Computed values

## Cd5BeTe6 (P3m1), on the lattice of BeZn5Te6
r2SCAN meta-GGA results
mean distance to the nearest neighbour: 2.579 Å
mean distance from the Cd site to its 4 nearest neighbours: 2.653 Å